RuSe2 (Pnnm) / hybrid DFT (HSE06) / calculated Eg^dir 2.160 eV
monoclinic SSeZr (No. 11), biaxial ε∥ = -1.5%, (100) plane / optPBE-vdW / calculated Eg^dir 0.659 eV